Calculated properties

DFT-r2SCAN gives Cu2HfSe3 (copper hafnium selenide) (space group C2/m) a density of 7.21 g/cm³, an energy above competing phases of -2 meV/atom and a cohesive energy of 4.50 eV/atom.

DFT-r2SCAN gives intermetallic Li3MgAg6 (space group P4mm) a bulk modulus of 58 GPa.

DFT-r2SCAN gives intermetallic RhPt2Bi4 (space group C2/m) a shear modulus of 35 GPa and a Young's modulus of 92 GPa.

r2SCAN+U gives CoCaGeO4 (space group Pnma) a volume of 12.9 Å³ per atom.

r2SCAN+rVV10 gives Si2Te (space group Cmcm) a surface energy of the lowest termination of the easiest face of 0.16 J/m² and a work function of the lowest termination of the easiest face of 4.16 eV.

DFT-r2SCAN gives HgCd3O4 (mercury cadmium oxide) (space group Pmn2_1) a shear modulus of 12 GPa and a Young's modulus of 33 GPa.

DFT-r2SCAN predicts that Mo16Hf16C32O (space group R3m) (spin-restricted) has a calculated band gap of 0.00 eV.

DFT-r2SCAN predicts that a F_i center in HfTa2C2 (hafnium tantalum carbide) (space group Immm) has a binding energy of one added F atom of 2.78 eV, a volume that one added F atom takes up of 4.4 Å³ and a change of the cell's net moment with one F atom added of 0.00 μB.

r2SCAN+rVV10 predicts that ScGa3N4 (scandium gallium nitride) (space group Cm) has a shear modulus of 79 GPa and a Young's modulus of 206 GPa.

DFT-r2SCAN gives TiPt2Cu (space group I4/mmm) a formation energy of -0.82 eV per atom.

r2SCAN+rVV10 gives Na3YBr6 (sodium yttrium bromide) (space group P2_1/c) a density of 3.69 g/cm³, an energy above competing phases of 7 meV/atom and a cohesive energy of 3.59 eV/atom.

DFT-r2SCAN predicts that a Vac_Ti× center in intermetallic TiMoIr6 (space group Fm-3m) (titanium-rich environment) has a formation energy of 4.92 eV.

DFT-r2SCAN gives AlCu2BSe4 (space group I-4) a formation energy of -0.46 eV per atom.

DFT-r2SCAN gives IrSb (iridium antimonide) (space group P6_3/mmc) a formation energy of -0.23 eV per atom.

r2SCAN, against HSE06's band edges predicts that a Mg_Ga center in hexagonal Ga2S3 has a defect's acceptor level, above the valence-band top of 0.94 eV and a defect's deepest level, from the nearer band edge of 0.94 eV.

r2SCAN+rVV10 predicts that intermetallic CaPb2 (space group I4_1/amd) has a density of 8.63 g/cm³, an energy above competing phases of 32 meV/atom, a cohesive energy of 3.27 eV/atom and a states at Fermi level of 0.41 per eV per atom.

DFT-r2SCAN gives PtSiSb (space group Pbca) a bulk modulus of 135 GPa.

r2SCAN+rVV10 predicts that Na2O2 (sodium oxide) (space group P-62m) has a calculated band gap of 2.47 eV.

DFT-HSE06 predicts that monoclinic WZnO4 has a formation energy of -1.96 eV per atom. As measured, WZnO4 (P2/c) has a formation enthalpy of -294.6 kcal/mol (sanmartinite, 298 K).

the study of a defect (r2SCAN+rVV10, against HSE06's band edges) predicts that a C_Se center in 2H-WSe2 has a defect's formation energy in mid-gap, under the growth that favours it of 2.45 eV.

DFT-r2SCAN predicts that a (010)-oriented intermetallic ScMn2 surface (space group Cmcm) has a surface energy of 1.68 J/m².

G0W0 from r2SCAN (with r2SCAN's spin-orbit coupling added) gives Ag2GaAlO4 (silver gallium aluminum oxide) (space group P-3m1) a calculated least direct gap by G0W0 with spin-orbit coupling of 4.00 eV and a calculated excess of the least direct gap over the band gap by G0W0 with spin-orbit coupling of 1.52 eV.

DFT-HSE06 predicts that Y4Cu4W7O28(SO4) (space group P1) has a calculated band gap of 2.73 eV.

RPBE predicts that intermetallic SnBi (space group I-4m2) (remark: on (100)) has a double layer's capacitance in RPBE of 15.4 μF/cm² and a potential of zero charge in RPBE of -0.73 V.

DFT-r2SCAN predicts that Pt15Sc16SbO56 (space group R-3m) has a magnetic moment of 0.00 μB per atom.

DFT-HSE06 gives Zn2BeSe3 (zinc beryllium selenide) (space group I-4m2) a calculated least direct gap of 3.13 eV and a calculated band gap with spin-orbit coupling of 2.99 eV.

DFT-r2SCAN predicts that Dy2CdTe4 (dysprosium cadmium telluride) (space group Fd-3m) has a shear modulus of 15 GPa and a Young's modulus of 41 GPa.

r2SCAN+rVV10 gives MnPSe3 (space group C2/m) a magnetic moment of 0.00 μB per atom.

DFT-r2SCAN predicts that intermetallic Er2FeOs3 (space group P6_3/mmc) has a shear modulus of 51 GPa and a Young's modulus of 142 GPa.

G0W0 from r2SCAN gives Al2CO (space group P6_3mc) a calculated band gap by G0W0 of 3.09 eV.

r2SCAN+rVV10 gives FeC3O3S (space group P-1) a bulk modulus of 11 GPa.

DFT-r2SCAN gives Zr2Ni3Si (zirconium nickel silicide) (space group P6_3/mmc) a shear modulus of 91 GPa and a Young's modulus of 233 GPa.